According to hybrid DFT (HSE06), a neutral La interstitial in LaPd7 (space group Fm-3m) (32-atom cell) has a density of states within about 0.4 eV of the Fermi level of 0.339 states/eV per atom.
At the optB88-vdW level, Cu substituting for Pd (site 1 of 4) in Pd9Au2Zn (space group P4/mmm) (1 in 18) shows a density of states within about 0.4 eV of the Fermi level of 1.002 states/eV per atom.
According to HSE12, MgAg5Zn (space group P4/mmm, tetragonal) has a density of states within about 0.4 eV of the Fermi level of 0.257 states/eV per atom.
According to DFT (PBEsol), a tin-on-magnesium substitution in Sr2MgAg (space group P4/mmm, tetragonal) (1/8 substitution) has a density of states within about 0.4 eV of the Fermi level of 0.748 states/eV per atom.
At the DFT (PBEsol) level, Si substituting for O (next to 1 Al and 2 W) in WAlO4 (space group Cmmm) (25% Si) shows a density of states within about 0.4 eV of the Fermi level of 0.332 states/eV per atom.
At the SCAN level, a neutral indium monovacancy in Cr6InSi (space group Pm-3, cubic) (32-atom host supercell) shows a density of states within about 0.4 eV of the Fermi level of 0.749 states/eV per atom.
At the DFT (r2SCAN) level, a platinum-on-nickel substitution (site 2 of 3) in Pd3Ni3GeSi5 (space group P4mm, tetragonal) (1/12 substitution) shows a density of states within about 0.4 eV of the Fermi level of 0.286 states/eV per atom.
At the DFT (r2SCAN) level, ScPd9Ag2 (space group P4/mmm, tetragonal) shows a density of states within about 0.4 eV of the Fermi level of 0.811 states/eV per atom.
According to DFT (r2SCAN), a copper-on-platinum substitution (next to 1 Ge, 6 Pt and 3 Si) in ordered Pt2Ge0.2Si0.8 (space group C2/m, monoclinic) (dopant: Cu, 5%) has a density of states within about 0.4 eV of the Fermi level of 0.248 states/eV per atom.
According to HSEsol, LiRuO3 (space group Pnma, orthorhombic) has a density of states within about 0.4 eV of the Fermi level of 0.397 states/eV per atom.
At the DFT (PBEsol) level, a titanium-on-indium substitution in L12 Pt3In (1/8 substitution) shows a density of states within about 0.4 eV of the Fermi level of 0.635 states/eV per atom.
According to DFT (LDA), In4NPAs2 (space group P-42m, tetragonal) has a density of states within about 0.4 eV of the Fermi level of 0.162 states/eV per atom.
At the DFT (PBEsol) level, a niobium-on-titanium substitution in TiMnGa4 (space group P4/mmm, tetragonal) (1/4 substitution) shows a density of states within about 0.4 eV of the Fermi level of 0.310 states/eV per atom.
According to SOGGA, Y3Te2S2 (space group P-1, triclinic) has a density of states within about 0.4 eV of the Fermi level of 0.266 states/eV per atom.
According to DFT (PBEsol), Mo2Al2B7C (space group Fmm2) (far pair) has a density of states within about 0.4 eV of the Fermi level of 0.278 states/eV per atom and an interaction energy of the pair (negative for attraction) of -0.109 eV.
According to r2SCAN-L, AgAu2Ge (space group Cmcm, orthorhombic) has a density of states within about 0.4 eV of the Fermi level of 0.308 states/eV per atom.
According to r2SCAN+rVV10, PtCoO2 (space group R-3m, rhombohedral) has a density of states within about 0.4 eV of the Fermi level of 0.156 states/eV per atom.
According to DFT (r2SCAN), a cadmium-on-indium substitution in Hf2TiInC (space group P2/m, monoclinic) (1/6 substitution) has a density of states within about 0.4 eV of the Fermi level of 0.599 states/eV per atom.
According to DFT (PBEsol), Ba2MgSbO6 (space group Fm-3m) has a density of states within about 0.4 eV of the Fermi level of 0.662 states/eV per atom.
According to DFT (r2SCAN), a palladium-on-cobalt substitution in HfCoSi (space group Pnma, orthorhombic) (1/8 substitution) has a density of states within about 0.4 eV of the Fermi level of 0.640 states/eV per atom.
According to HSEsol, Zn substituting for Al (next to 2 Al, 4 B and 8 Fe) in Fe4Al3B2 (space group P4/mmm) (1 in 12) has a density of states within about 0.4 eV of the Fermi level of 0.220 states/eV per atom.
At the DFT (PBEsol) level, Pb substituting for Ti in Ti2GaC MAX phase (space group P63/mmc) (1 in 16) shows a density of states within about 0.4 eV of the Fermi level of 0.371 states/eV per atom.
At the hybrid DFT (HSE06) level, a germanium-on-silicon substitution (site 1 of 3) in La2Pt3AgSi4 (space group P-4m2, tetragonal) (dopant: Ge, 25%) shows a density of states within about 0.4 eV of the Fermi level of 0.353 states/eV per atom.
According to BLYP, Hf4Bi5Sb3 (space group Fmm2, orthorhombic) (remark: doubtful) has a density of states within about 0.4 eV of the Fermi level of 0.366 states/eV per atom.